Within HSE06, an O vacancy near the interface of SiO2 on polar GaN surfaces (interface 1, GaN (0001) (Ga face)/amorphous SiO2, d = 2.5 Å into the SiO2) (remark: one site in one model; a metastable level; the defect moves or rebonds away from this site; this method missed its lab check) is found to have a (+2/+1) charge transition level above the VBM of GaN of 2.52 eV.

an N dangling bond (backed by two Si and one Ga) near the interface of Si3N4 on the polar faces of GaN (1.3 Å into the amorphous Si3N4 from interface 1, the Ga face, (0001), of GaN against Si3N4) was studied in r2SCAN (remark: one site in one model; the glass itself may hold the carrier; the carrier is trapped on other atoms nearby; the same calculation in HSE06 missed its lab check), where its (0/-1) charge transition level above the VBM of GaN equals 0.62 eV.